First-principles data

monoclinic P21/c HfO₂ co-doped with Y (6.25%) and Nb (6.25%) on the cation sublattice, fully relaxed, single Hf₂₈Y₂Nb₂O₆₄ SQS by HSE06 on r2SCAN+rVV10 geometries (remark: not checked against measurements) -> total energy difference with respect to the polar Pca2_1 polymorph -61.0 meV per formula unit